First-principles data

GaN(10-10) with NH₂ on every surface Ga and H on every surface N, one per atom, reaction N-H* + GaMe3 → N-GaMe2* + CH4 (first ligand exchange), 0.99 nm² surface cell; r2SCAN+rVV10; H-C distance at the transition state (a bond that the reaction forms): 1.42 Å; Ga-N distance at the transition state (a bond that the reaction forms): 1.93 Å; N-H distance at the transition state (a bond that the reaction breaks): 1.34 Å; Ga-C distance at the transition state (a bond that the reaction breaks): 2.24 Å; lower bound on the transition state's imaginary frequency: 1201 cm-1
amorphous InGaZnO4, Zn atom (bonded to 4 O; 2.69 Å from the defect) at an O vacancy (charge 0; the missing O was bonded to 2 In and 1 Zn; nearest metals Zn at 1.7 Å, In at 1.8 Å, In at 2.2 Å, Zn at 2.7 Å and Zn at 3.1 Å); r2SCAN (remark: not checked against measurements; a learned potential made the glass; with the core hole its sign may differ); initial-state Zn 1s binding-energy shift (relative to its element's mean in the defect-free film): -0.15 eV; initial-state Zn 1s binding-energy shift (relative to the same atom without the defect): 0.23 eV
isolated system of one neutral titanium atom and one neutral cobalt atom, most stable electronic state found; scalar-relativistic r2SCAN; highest occupied orbital energy (0.2 Å apart): -4.56 eV; highest occupied orbital energy (0.25 Å apart): -4.76 eV; highest occupied orbital energy (0.3 Å apart): -5.16 eV; highest occupied orbital energy (0.35 Å apart): -5.63 eV; highest occupied orbital energy (0.4 Å apart): -5.68 eV; highest occupied orbital energy (0.45 Å apart): -4.54 eV
reaction Ir(Cp)* + O* → Ir(cyclo[CCHCHCHCH])* + OH* on Ir(211); harmonic transition-state theory on rev-vdW-DF2 (remark: this method missed its lab check on barriers); log10 of the forward rate constant in s⁻¹ (200 °C, per site at unit coverages): 1.6; log10 of the forward rate constant in s⁻¹ (300 °C, per site at unit coverages): 3.6; log10 of the forward rate constant in s⁻¹ (400 °C, per site at unit coverages): 5.0; log10 of the backward rate constant in s⁻¹ (300 °C, per site at unit coverages): 4.4
beta-Ga₂O₃, Znᵢ migration, path: the lowest for long-range travel along one line, charge +2; HSE06 (remark: a rival form or path lies close; an unconfirmed saddle; not checked against measurements); migration volume (positive if pressure raises the barrier): -3.4 Å³; slope of the migration barrier with tensile biaxial strain in the (001) plane: -72 meV/%; slope of the migration barrier with tensile strain under uniaxial stress along [100]: -27 meV/%
a free-standing (101) film of 5 cation layers cut from non-polar orthorhombic (Pbcn) Hf0.5Zr0.5O2, indexed on a 4.9 × 5.7 × 5.2 Å cell, Hf and Zr in alternate planes, bare; r2SCAN+rVV10 (remark: not checked against measurements; it may have no barrier to the lower form; only metastable); mean bond length of O bound to 2 cations (at the face with the higher vacuum level): 2.02 Å; mean Bader charge of O bound to 2 cations (at the face with the higher vacuum level): -1.26 e; mean bond length of O bound to 3 cations (at the face with the higher vacuum level): 2.14 Å; mean Bader charge of O bound to 3 cations (at the face with the higher vacuum level): -1.32 e
an isolated pair of neutral Ne and Cu atoms, lowest electronic state found, classical scattering by the repulsive part of the potential, by centre-of-mass energy; scalar-relativistic MP2 (remark: not checked against measurements; less sure, as one determinant describes the pair poorly; far from CCSD(T), as second order isn't enough); momentum-transfer cross section (at 100 eV): 2.59 Å²; momentum-transfer cross section (at 300 eV): 1.48 Å²; momentum-transfer cross section (at 1000 eV): 0.698 Å²; momentum-transfer cross section (at 3000 eV): 0.323 Å²
Si₃N₄, lattice Si atom given an initial recoil energy, β-Si₃N₄ phase, one run, 39.1 eV primary knock-on atom with 4 bonds to N, 182 atoms, T = 0 K, initial velocity tilted ~3° from [11-20] and at 25° to one of its bond vectors, aimed 0.7 Å off the N atom 1.6 Å ahead; HSE06 on r2SCAN geometries (remark: not checked against measurements); energy stored in the relaxed damage: 10.04 eV
CoSi in P213, (201) surface, outer planes as cut: Si/Si/Si/Si at depths of 0.0/0.3/0.6/0.9 Å; optB88-vdW//rev-vdW-DF2 (remark: not checked against measurements); surface energy (at mid-range chemical potentials): 2.18 J/m²
surface-hydroxylated m-ZrO₂(-111) (4.5 OH_br/nm²), O atom (bonded to C, and to Zr of the surface) of intact adsorbed acetic acid, adsorbed at a surface density of 0.75 × 10¹⁴ per cm²; r2SCAN ΔSCF on r2SCAN+rVV10 geometries (remark: not checked against measurements; at best metastable, as a reacted form is lower; a bond of the surface opens); core-level O 1s binding-energy shift (relative to O bonded to C in gaseous AcOH): -1.35 eV; initial-state part of the O 1s shift (relative to O bonded to C in gaseous AcOH): 0.36 eV; final-state (screening) part of the O 1s shift (relative to O bonded to C in gaseous AcOH): -1.71 eV
diamond cubic Si in Fd-3m, Pt on Si's site next to interstitial Na, net spin 1 μB at charge 0 and 0 μB at charge -1; HSE06 (remark: the spin is unsure); transition level above valence band (0/-1): 0.88 eV; transition level below conduction band (0/-1): 0.26 eV
chlorine substituting for oxygen in amorphous indium gallium oxide with In:Ga = 1:2, mean over sites, Fermi level at the conduction band minimum, against ½Cl₂ and ½O₂; r2SCAN (remark: a learned potential made the glass; not checked against measurements; some of its traps are shallow in r2SCAN, and may ionise in a larger cell); formation energy (charge -1): 3.42 eV
amorphous In-Ga-Zn-O (In:Ga:Zn = 1:3:2), O atom (of those within 4 Å) whose 1s level changes most at an O vacancy holding one H (charge +1); LAK on r2SCAN geometries (remark: such values missed their lab check; a learned potential made the glass); size of the quadrupole coupling C_Q of ¹⁷O (mean over 17 sites): 3.80 MHz; size of the quadrupole coupling C_Q of ¹⁷O (lowest of 17 sites): 1.34 MHz; size of the quadrupole coupling C_Q of ¹⁷O (highest of 17 sites): 6.04 MHz; scatter (1σ) of the size of the quadrupole coupling C_Q of ¹⁷O (over 17 sites): 1.40 MHz; size of the quadrupole coupling C_Q of ¹⁷O (mean over the 5 sites where it's bonded to 2 Ga and 1 Zn): 4.64 MHz; size of the quadrupole coupling C_Q of ¹⁷O (mean over the 3 sites where it's bonded to 3 Ga): 4.67 MHz
V_O + NH complex near the a-SiO₂/a-InGaZnO₄ interface, depth in a-SiO₂ = 5.6 Å, relative to interface 1; TASK (remark: one site in one model; one charge is only metastable; the same calculation in HSE06 missed its lab check); transition level above valence band of amorphous InGaZnO4 (+2/+1): -0.37 eV
a-HfO₂/1L-WSe₂ heterostructure, O atom (bonded to 4 Hf at 2.05 to 2.82 Å; 6.6 Å into the amorphous HfO2 from the interface) in a stack; HSE06 ΔSCF on HSE06+D3(BJ) geometries (remark: atoms' shifts narrowly missed their lab check; one small model of the interface); core-level O 1s binding-energy shift (relative to the mean line inside the amorphous HfO2): 0.06 eV
atomic N adsorbed on fluorinated bixbyite In2O3(111), with 3.4 bridging F per nm², coverage 0.56 per nm²; r2SCAN+rVV10 (remark: not checked against measurements; the gap nearly closes, so it's sensitive to the cell and method; a bond of the surface opens); adsorption energy (negative if bound): -1.69 eV; adsorption energy (against half a free N2 molecule): 3.10 eV
hexagonal Hf in P6₃/mmc, no. 194, N–vacancy complex, nitrogen with 5 Hf in its first coordination shell; PBEsol on rescaled r2SCAN geometries (remark: not checked against measurements; a site further from the vacancy may bind it more); binding energy of interstitial N to the vacancy (positive if they attract, without zero-point energy): -0.53 eV; binding energy of interstitial N to the vacancy (positive if they attract, with zero-point energy from r2SCAN): -0.52 eV
cubic Ta in Im-3m, no. 229, free-standing (111) nanofilm (thickness 1.81 nm), 19 ML, T = 300 K, I ∥ [10-1]; PBEsol + non-self-consistent spin-orbit coupling on rescaled r2SCAN geometries (remark: not checked against measurements; functionals differ widely on its moments); ballistic conductance per width (Fermi level shifted by -0.2 eV): 16.6 G₀/nm; ballistic conductance per width (Fermi level shifted by -0.1 eV): 15.8 G₀/nm; ballistic conductance per width (Fermi level shifted by +0.1 eV): 14.5 G₀/nm; ballistic conductance per width (Fermi level shifted by +0.2 eV): 14.2 G₀/nm
[Fe(C₂F₃O₂)(H₂O)₅]²⁺(aq), octahedral, sextet, ligand bound by 1 carboxyl O; ligand, in any protonation state: trifluoroacetate; ωB97M-V/SMD//B3LYP-D4 with no outer waters; HOMO energy: -11.495 eV; LUMO energy (may be a diffuse state): -2.378 eV; continuum solvation energy: -1016.0 kJ/mol; dipole moment (about the center of mass): 29.10 D
amorphous In-Ga-Zn-O (In:Ga:Zn = 2:1:1), In atom (bonded to 6 O at 2.08 to 2.47 Å), quenched sample no. 3, free of defects; LAK on r2SCAN geometries (remark: such values missed their lab check, which had only other elements; a learned potential made the glass; the sign means little, as η is near 1); quadrupole coupling C_Q of ¹¹⁵In: -221 MHz
gas-phase dissociative electron attachment e⁻ + Ta(NtBu)(NEtMe) → Ta(NEtMe)⁻ + NtBu; PBE0-D3(BJ)//ωB97X-D3(BJ) (remark: not checked against measurements); thermochemical threshold energy at 0 K: 5.55 eV
orthorhombic MgAlSi in Pnma, no. 62, r2SCAN-optimized geometry with lattice parameters b < a < c; r2SCAN; ballistic conductance per area (across the (111) plane): 0.566 ×10¹⁵ S/m²
bare molybdenum(110), MoOCl4 adsorbed on a full inhibitor layer of butylphosphonic acid (bound by BuPO3H2 → PC4H10O3* + ½ H2; 5.9 per nm²), less one molecule per cell,, 1.54 nm² supercell; r2SCAN+rVV10 (remark: not checked against measurements; the adsorbed precursor is ionized, so this holds only at about one per cell; the reference layer relaxed to a lower form); molecular adsorption energy (negative if bound): -2.65 eV
gaseous PHCl, name: chlorohydridophosphorus; ωB97M-V//ωB97X-D3(BJ); P 3p share of the orbital emptied by vertical ionization: 81 %; Cl 3p share of the orbital emptied by vertical ionization: 18 %; root-mean-square radius of the orbital emptied by vertical ionization: 1.6 Å